crystal; case; functional; remark; energy of mixing from Bi2Sb2S3Te3 and Bi2As2S3Te3 as such sheets [meV/atom]
Bi2SbAsS3Te3; 2D sheet; DFT-PBE; doubtful: the cell and its end members may not have kept one structure; 2.849